Computed values

Crystal & Symmetry & System & Method & Remark & Result \\
\hline
HfSnS3Se & P3m1 & Sb substituting for S (site 4 of 6), 1 in 18 & BEEF-vdW & doubtful: the moment doesn't fit the electron count, so bands are partly filled on this k-mesh & net spin moment of the cell 0.751 μB; largest spin moment on one atom 0.122 μB \\
ScIrCoIn & F-43m & - & PBEsol & without LO-TO splitting & top optical phonon 254 cm⁻¹ \\
CsBiNb2O7 & Pmc2_1 & P_O (site 4 of 4), 1 in 28 & AM05 & - & net spin moment of the cell 1.002 μB; largest spin moment on one atom 0.273 μB \\
CsNa2H2F & Immm & - & HISS+SOC & - & mean electron mass 0.54 electron masses \\